Computed values

With rVV10, we obtain for Sb2Ge2Se5 in P-3m1 a formation energy per atom of -0.26 eV atom⁻¹.
With DFT-LDA, we obtain for Ge2SbGaTe5 in P3m1 (remark: doubtful: it includes the strain energy of another functional's geometry) a formation energy per atom of -0.10 eV atom⁻¹.